First-principles data

pristine W(110), reaction HCOOH → CHO2* + H* (by C-H scission), A = 1.13 nm², P = 10 Pa | transition-state theory on rev-vdW-DF2//r2SCAN+rVV10 (remark: this method missed its lab check on sticking probabilities) | Arrhenius activation energy at 250 °C, relative to the adsorbed state 0.40 eV | log10 of the first-order rate constant for reaction of the adsorbed species, in s⁻¹, at 250 °C 10.0 | log10 of the backward rate constant (s⁻¹) at 250 °C 4.4 | log10 of the reactive sticking coefficient at 250 °C 0.0
a-Ta2O5 with a surface OH coverage of 4.7 per nm², reaction C4H10O3P* + H2 → BuPO3H2 + H* at a full inhibitor layer of butylphosphonic acid (bound by BuPO3H2 + OH* → PC4H10O3* + H2O; 4.7 per nm²), A = 1.27 nm², P = 10 Pa | transition-state theory on optB88-vdW//r2SCAN+rVV10 (remark: r2SCAN+rVV10 missed its lab check on layers' densities and losses; one patch of a glass that a learned potential made; the reference surface relaxed to a lower form; the slab has a lower form) | Arrhenius activation energy at 250 °C, relative to the adsorbed state 0.90 eV | log10 of the first-order rate constant for reaction of the adsorbed species, in s⁻¹, at 250 °C 2.7 | Arrhenius desorption energy E_des of the gaseous product, T = 250 °C 2.09 eV | log10 k in s⁻¹ for the product desorption step at 250 °C 1.2 | log10 of the reactive sticking coefficient at 250 °C -21.7
dried amorphous SiO2, with strained, exposed Si and 1.4 free OH per nm², reaction MoO2Cl2 → MoO2Cl2* (in which the surface's O-Si bond parts) at a full inhibitor layer of (dimethylamino)trimethylsilane (bound by SiMe3(NMe2) → SiC3H9* + C2H6N*; 0.7 per nm²), 1.45 nm² cell, gas at 10 Pa | transition-state theory on rev-vdW-DF2//r2SCAN+rVV10 (remark: not checked against measurements; an unconfirmed saddle; one patch of a glass that a learned potential made; the slab has a lower form; with estimated vibrations) | Arrhenius activation energy at 400 °C, relative to the adsorbed state 0.86 eV | log10 of the first-order rate constant for reaction of the adsorbed species, in s⁻¹, at 400 °C 5.9 | log10 of the backward rate constant (s⁻¹) at 400 °C 2.2 | log10 of forward reaction events per site per second at 400 °C, disregarding the reverse reaction -1.8
bare Ru(0001), reaction Hf(OtBu)4 → C16H35HfO4* + H* (by C-H scission; Hf(OtBu)4 = tetrakis(tert-butoxo)hafnium) at a full inhibitor layer of butanal (bound by butanal → C4H7O* + ½ H2; 3.8 per nm²), less one molecule per cell,, 1.57 nm² cell, gas at 10 Pa | transition-state theory on optB88-vdW//r2SCAN+rVV10 (remark: not checked against measurements; with estimated vibrations) | Arrhenius activation energy at 250 °C, relative to the adsorbed state 1.02 eV | log10 of the first-order rate constant for reaction of the adsorbed species, in s⁻¹, at 250 °C 1.5 | log10 of the backward rate constant (s⁻¹) at 250 °C 7.2 | log10 of the reactive sticking coefficient at 250 °C -5.3
a-Al2O3 with a surface OH coverage of 7.2 per nm², reaction O-H* + MoO2Cl2 → O-MoO2Cl* + HCl at a full inhibitor layer of CF3COOH (bound by CF3COOH + OH* → C2O2F3* + H2O; 3.6 per nm²), A = 1.11 nm², P = 10 Pa | transition-state theory on rev-vdW-DF2//r2SCAN+rVV10 (remark: not checked against measurements; an unconfirmed saddle; one patch of a glass that a learned potential made; the slab has a lower form; with estimated vibrations) | Arrhenius activation energy at 400 °C, relative to the adsorbed state 1.46 eV | log10 of the first-order rate constant for reaction of the adsorbed species, in s⁻¹, at 400 °C 2.3 | log10 of the reactive sticking coefficient at 400 °C -11.9
bare Si-Co-Si-terminated CoSi2(111) surface, reaction MoO2Cl2 → MoO2Cl* + Cl*, A = 1.10 nm², P = 10 Pa | transition-state theory on optB88-vdW//r2SCAN+rVV10 (remark: r2SCAN+rVV10 missed its lab check on sticking probabilities; a higher saddle may lie on the way; other bonds change too; the adsorbed molecule has a nearly broken bond) | Arrhenius activation energy at 250 °C, relative to the adsorbed state 0.25 eV | log10 of the first-order rate constant for reaction of the adsorbed species, in s⁻¹, at 250 °C 10.2 | log10 of forward reaction events per site per second at 250 °C, disregarding the reverse reaction 4.2
monoclinic ZrO2(-111), hydroxylated (4.5 bridging OH per nm²), reaction Ru(tmm)(CO)3 → Ru(tmm)(CO)2* + CO (Ru(tmm)(CO)3 = tricarbonyl(trimethylenemethane)ruthenium) at a full inhibitor layer of butanal (bound by butanal + H* → C4H9O*; 3.0 per nm²), less one molecule per cell,, A = 1.33 nm², P = 10 Pa | transition-state theory on HSE06-D3(BJ)//r2SCAN+rVV10 (remark: not checked against measurements; with estimated vibrations) | Arrhenius activation energy at 250 °C, relative to the adsorbed state 2.01 eV | log10 of the first-order rate constant for reaction of the adsorbed species, in s⁻¹, at 250 °C -6.3 | log10 of the backward rate constant (s⁻¹) at 250 °C 10.4 | log10 of the reactive sticking coefficient at 250 °C -15.1
pristine Cu(111), reaction TaCl5 → TaCl4* + Cl*, A = 0.88 nm², P = 10 Pa | transition-state theory on r2SCAN+rVV10 (remark: this method missed its lab check on sticking probabilities) | Arrhenius activation energy at 250 °C, relative to the adsorbed state 0.20 eV | lg(A/s⁻¹) for the forward reaction of the adsorbed reactant, T = 250 °C 12.4 | log10 of the first-order rate constant for reaction of the adsorbed species, in s⁻¹, at 250 °C 10.5 | log10 of the backward rate constant (s⁻¹) at 250 °C 6.5 | log10 of forward reaction events per site per second at 250 °C, disregarding the reverse reaction 4.1
a-HfO2 with a surface OH coverage of 6.7 per nm², reaction O-H* + BuCN → O-(BuCN·H)* (BuCN = pentanenitrile), A = 1.19 nm², P = 10 Pa | transition-state theory on optB88-vdW//r2SCAN+rVV10 (remark: r2SCAN+rVV10 missed its lab check on sticking probabilities; one patch of a glass that a learned potential made) | Arrhenius activation energy at 250 °C, relative to the adsorbed state 1.34 eV | log10 of the first-order rate constant for reaction of the adsorbed species, in s⁻¹, at 250 °C -2.4 | log10 of the backward rate constant (s⁻¹) at 250 °C 0.4 | log10 of forward reaction events per site per second at 250 °C, disregarding the reverse reaction -5.3
4H-SiC(0001) slab with every top-layer silicon atom terminated by one hydrogen atom, reaction Si-H* + HfCl4 → Si-Cl* + HfHCl3, A = 0.98 nm², P = 10 Pa | transition-state theory on r2SCAN+rVV10 (remark: this method missed its lab check on sticking probabilities; on the hexagonally stacked one of this polytype's two terraces) | Arrhenius activation energy at 250 °C, relative to the adsorbed state 1.58 eV | lg(A/s⁻¹) for the forward reaction of the adsorbed reactant, T = 250 °C 11.8 | log10 of the first-order rate constant for reaction of the adsorbed species, in s⁻¹, at 250 °C -3.4 | log10 of the reactive sticking coefficient at 250 °C -17.5
bare TiN(100) surface, reaction [CHO2]* + Ru(tmm)(CO)3 → [CHO2]Ru(tmm)(CO)2* + CO (Ru(tmm)(CO)3 = tricarbonyl(trimethylenemethane)ruthenium) at a full inhibitor layer of HCOOH (bound by HCOOH → CHO2* + ½ H2; 5.6 per nm²), less one molecule per cell,, A = 1.78 nm², P = 10 Pa | transition-state theory on optB88-vdW//r2SCAN+rVV10 (remark: not checked against measurements; with estimated vibrations) | Arrhenius activation energy at 250 °C, relative to the adsorbed state 1.92 eV | log10 of the first-order rate constant for reaction of the adsorbed species, in s⁻¹, at 250 °C -5.4 | log10 of the backward rate constant (s⁻¹) at 250 °C 9.8 | Arrhenius desorption energy E_des of the gaseous product, T = 250 °C 0.57 eV | log10 k in s⁻¹ for the product desorption step at 250 °C 10.3 | log10 of the reactive sticking coefficient at 250 °C -14.3
a-Si3N4 slab terminated by NH2 (4.3 nm⁻²) and NH (4.3 nm⁻²), reaction N-H* + Ru(dmpd)2 → N-Ru(dmpd)* + Hdmpd (Ru(dmpd)2 = bis(2,4-dimethylpentadienyl)ruthenium) at a full inhibitor layer of acetic acid (bound by AcOH + NH2* → C2H3O2* + NH3; 4.3 per nm²), less one molecule per cell,, A = 1.16 nm², P = 10 Pa | transition-state theory on optB88-vdW//r2SCAN+rVV10 (remark: not checked against measurements; a spectator ligand has slipped on or left its metal; its edge-sharing tetrahedra may be unusually reactive; one patch of a glass that a learned potential made; the slab has a lower form; with estimated vibrations) | Arrhenius activation energy at 250 °C, relative to the adsorbed state 2.88 eV | log10 of the first-order rate constant for reaction of the adsorbed species, in s⁻¹, at 250 °C -14.9 | log10 of the backward rate constant (s⁻¹) at 250 °C 3.2 | log10 of the reactive sticking coefficient at 250 °C -24.5
pristine Mo(110), reaction Mo(NMe2)4 → Mo(NMe2)3* + NMe2* (Mo(NMe2)4 = tetrakis(dimethylamido)molybdenum) at a full inhibitor layer of bis(dimethylamino)dimethylsilane (bound by SiMe2(NMe2)2 → SiC6H17N2* + ½ H2; 2.0 per nm²), less one molecule per cell,, A = 1.54 nm², P = 10 Pa | transition-state theory on r2SCAN+rVV10 (remark: not checked against measurements; from a constrained structure, not a true saddle; the inhibitors move aside, over an unknown barrier; with estimated vibrations) | Arrhenius activation energy at 250 °C, relative to the adsorbed state 0.33 eV | lg(A/s⁻¹) for the forward reaction of the adsorbed reactant, T = 250 °C 13.1 | log10 of the first-order rate constant for reaction of the adsorbed species, in s⁻¹, at 250 °C 9.9 | log10 of the backward rate constant (s⁻¹) at 250 °C 6.8 | log10 of forward reaction events per site per second at 250 °C, disregarding the reverse reaction 4.1
Cu2O(100) model of the Cu native oxide, with 5.6 bridging OH sites per nm², reaction [C2H3O2]* + Ru(tmm)(CO)3 → [C2H3O2]Ru(tmm)(CO)2* + CO (Ru(tmm)(CO)3 = tricarbonyl(trimethylenemethane)ruthenium) at a full inhibitor layer of acetic acid (bound by AcOH + OH* → C2H3O2* + H2O; 5.6 per nm²), A = 1.43 nm², P = 10 Pa | transition-state theory on HSE06-D3(BJ)//r2SCAN+rVV10 (remark: not checked against measurements; an unconfirmed saddle; with estimated vibrations) | Arrhenius activation energy at 250 °C, relative to the adsorbed state 1.70 eV | log10 of the first-order rate constant for reaction of the adsorbed species, in s⁻¹, at 250 °C -4.0 | log10 of the backward rate constant (s⁻¹) at 250 °C 7.8 | log10 of the reactive sticking coefficient at 250 °C -18.4
a-TiO2 with a surface OH coverage of 4.1 per nm², reaction O-H* + Ru(tmm)(CO)3 → O-Ru(CO)3(tmm·H)* (Ru(tmm)(CO)3 = tricarbonyl(trimethylenemethane)ruthenium) at a full inhibitor layer of 3-hexyne (bound by hexyne + H* → C6H11*; 2.7 per nm²), less one molecule per cell,, A = 1.46 nm², P = 10 Pa | transition-state theory on r2SCAN+rVV10 (remark: not checked against measurements; one patch of a glass that a learned potential made; with estimated vibrations) | Arrhenius activation energy at 250 °C, relative to the adsorbed state 1.07 eV | lg(A/s⁻¹) for the forward reaction of the adsorbed reactant, T = 250 °C 12.2 | log10 of the first-order rate constant for reaction of the adsorbed species, in s⁻¹, at 250 °C 1.8 | log10 of the backward rate constant (s⁻¹) at 250 °C 2.1 | log10 of forward reaction events per site per second at 250 °C, disregarding the reverse reaction -5.7
Si0.5Ge0.5(100)-(2×1), with one Cl on each dimer atom, reaction Cl* + SiH3Me → H* + SiH2MeCl (SiH3Me = methylsilane), 1.22 nm² cell, gas at 10 Pa | transition-state theory on HSE06-D3(BJ)//r2SCAN+rVV10 (remark: r2SCAN+rVV10 missed its lab check on sticking probabilities; one random arrangement of the alloy) | Arrhenius activation energy at 250 °C, relative to the adsorbed state 1.15 eV | log10 of the first-order rate constant for reaction of the adsorbed species, in s⁻¹, at 250 °C -0.1 | log10 of the backward rate constant (s⁻¹) at 250 °C -0.5 | log10 of the reactive sticking coefficient at 250 °C -13.3